HSE06 gives neutral Vac_V in MnV3 in Pm-3n (32-atom cell) a density of states within about 0.4 eV of the Fermi energy of 0.716 states/eV per atom.